[DFT (PBEsol)] trigonal Cd1 S1 Se1 Zn1 (P3m1), -0.8% biaxial strain in the (0001) plane: energy relative to the unstrained cell = 1.039 meV/atom, mean in-plane stress, positive in tension = -0.891 GPa
[HSE06 hybrid DFT] hexagonal Cu1 In1 (P6_3/mmc), +3% uniaxial strain along [1-100] (remark: doubtful: the k-mesh, or the interpolation on it, may be too coarse): energy relative to the unstrained cell = 0.243 meV/atom, uniaxial stress, positive in tension = -0.680 GPa
[GFN1-xTB (tight binding)] tetragonal Co2 Ni1 Ru1 Si8 (P4/mmm), +3% biaxial strain in the (001) plane: energy relative to the unstrained cell = 4.134 meV/atom, mean in-plane stress, positive in tension = 1.450 GPa
[SevenNet-l3i5+D3(BJ) (machine-learned potential)] tetragonal In2 N4 Sc1 Y1 (P4mm), +2% biaxial strain in the (001) plane: energy relative to the unstrained cell = 9.329 meV/atom, mean in-plane stress, positive in tension = 5.526 GPa
[PET-OMAD-S (machine-learned potential)] tetragonal SrCuO2, -1.6% biaxial strain in the (001) plane: energy relative to the unstrained cell = 7.612 meV/atom, mean in-plane stress, positive in tension = -6.167 GPa
[r2SCAN+D3(BJ)] rhombohedral WS2, +1.2% biaxial strain in the (0001) plane: energy relative to the unstrained cell = 4.812 meV/atom, mean in-plane stress, positive in tension = 3.597 GPa
[DFT-LDA] rhombohedral Ag1 Cl3 Mg1 (R-3), +4.5% biaxial strain in the (0001) plane: energy relative to the unstrained cell = 11.04 meV/atom, mean in-plane stress, positive in tension = 2.937 GPa
[PET-OMAD-S (machine-learned potential)] RbIn4I5 (I4/m), +0.75% biaxial strain in the (001) plane: energy relative to the unstrained cell = 0.620 meV/atom, mean in-plane stress, positive in tension = 0.319 GPa
[PET-OMAD-S (machine-learned potential)] chalcopyrite ZnGeAs2 (I-42d), +3.6% biaxial strain in the (001) plane, other dimensions held: energy relative to the unstrained cell = 24.58 meV/atom, mean in-plane stress, positive in tension = 4.523 GPa
[PET-OMat-S (machine-learned potential)] orthorhombic As1 Sc4 Se3 (Cmmm), +1% biaxial strain in the (001) plane: energy relative to the unstrained cell = 1.648 meV/atom, mean in-plane stress, positive in tension = 1.262 GPa
[PET-MAD-S 1.6 (machine-learned potential)] 15R-ZnS (R3m), +1.5% biaxial strain in the (0001) plane: energy relative to the unstrained cell = 4.198 meV/atom, mean in-plane stress, positive in tension = 2.218 GPa
[r2SCAN+D3(BJ)] monoclinic As2 Se3 (C2/m), -1.5% uniaxial strain along [100]: energy relative to the unstrained cell = 0.757 meV/atom, uniaxial stress, positive in tension = -0.616 GPa
[r2SCAN meta-GGA] rhombohedral Mg2 S3 Te1 Zn2 (R3m), -0.75% biaxial strain in the (0001) plane: energy relative to the unstrained cell = 0.932 meV/atom, mean in-plane stress, positive in tension = -0.862 GPa
[SG4] rhombohedral In1 S2 Sc1 (R3m), -2.4% biaxial strain in the (0001) plane: energy relative to the unstrained cell = 9.077 meV/atom, mean in-plane stress, positive in tension = -2.878 GPa
[r2SCAN meta-GGA] orthorhombic Ca3 O4 Zn1 (Cmmm), -1.6% uniaxial strain along [001]: energy relative to the unstrained cell = 1.548 meV/atom, uniaxial stress, positive in tension = -2.508 GPa
[r2SCAN+D3(BJ)] trigonal Hf1 S2 Se4 Zr2 (P3m1), -0.75% biaxial strain in the (0001) plane: energy relative to the unstrained cell = 1.309 meV/atom, mean in-plane stress, positive in tension = -1.162 GPa